Calculated properties

r²SCAN gives an In atom (bonded to 5 O; to 6 O without the defect; 2.59 Å from the defect) at an O vacancy holding one H (charge +1; as H on metal; the missing O was bonded to 2 In, 1 Ga and 1 Zn; nearest metals Ga at 1.8 Å, In at 2.2 Å, In at 2.6 Å, Zn at 3.6 Å and Zn at 3.7 Å) in amorphous InGaZnO4 with a low mass density of 5.53 g cm⁻³ (remark: such values missed their lab check, which had only other elements; a learned potential made the glass; includes a lasting rearrangement of the glass) an indium-115 quadrupolar coupling C_Q of -209 MHz and an asymmetry parameter η of the electric field gradient tensor of 0.80.
HSE06 on r²SCAN geometries predicts that an In atom (bonded to 5 O at 2.05 to 2.27 Å) in amorphous In2O3 (a-In2O3) (quenched sample no. 3, free of defects) (remark: such values missed their lab check, which had only other elements; a learned potential made the glass) has an indium-115 quadrupolar coupling C_Q of -249 MHz.
r²SCAN predicts that an In atom (bonded to 6 O; 3.87 Å from the defect) at an O vacancy holding one H (charge -1; as H on metal; the missing O was bonded to 2 In and 1 Ga; nearest metals Ga at 1.5 Å, In at 1.7 Å, In at 2.3 Å, Ga at 3.8 Å and In at 3.9 Å) in amorphous phase of In-Ga-Zn-O with 2:1:1 cation stoichiometry (remark: such values missed their lab check, which had only other elements; a learned potential made the glass; metals trap two of the electrons, and in HSE06 such forms are almost never as stable as charge +1) has an indium-115 quadrupolar coupling C_Q of 137 MHz and an asymmetry parameter η of the electric field gradient tensor of 0.40.
LAK on r²SCAN geometries predicts that an In atom (bonded to 5 O; to 6 O without the defect; 2.56 Å from the defect) at an O vacancy (charge 0; the missing O was bonded to 3 In and 1 Zn; nearest metals Zn at 1.8 Å, In at 2.1 Å, In at 2.6 Å, In at 2.7 Å and Ga at 3.1 Å) in amorphous phase of In-Ga-Zn-O with 4:2:3 cation stoichiometry (remark: such values missed their lab check, which had only other elements; a learned potential made the glass) has an indium-115 quadrupolar coupling C_Q of -200 MHz.